| Crystal | Symmetry | Case | Method | Remark | Result |
|---|---|---|---|---|---|
| Rb4OBr2 | I4/mmm | electrons | r2SCAN + SOC | The undoped crystal's own electrons and holes change the coefficient by 10 μV/K or more up to 10¹⁸ per cm³ at 900 K, and the second set's often at heavier doping and lower temperature too. Those values hang on the gap, and on giving electrons and holes the same relaxation time. r2SCAN usually makes a gap too narrow. HSE06 gives these bands a gap of 1.71 eV | Seebeck coefficient α for a doping density of 1e+18/cm³ at 300 K -378 μV K⁻¹; Seebeck coefficient α for a doping density of 1e+19/cm³ at 300 K -190 μV K⁻¹; Seebeck coefficient α for a doping density of 1e+20/cm³ at 300 K -58 μV K⁻¹ |
| hexagonal Ca4OCl6 | No. 186 | electron transport | r2SCAN + SOC | - | peak relaxation-time-normalized power factor at 300 K 17 ×10¹⁰ W/(m K² s); peak relaxation-time-normalized power factor at 600 K 24 ×10¹⁰ W/(m K² s); peak relaxation-time-normalized power factor at 900 K 25 ×10¹⁰ W/(m K² s) |